At the OFR2 level, barium sulfide (BaS) in P63/mmc (+6.75% shear deformation between [0001] and [11-20]) shows an E_strain of 11.88 meV atom⁻¹ and a shear stress of 1.782 GPa.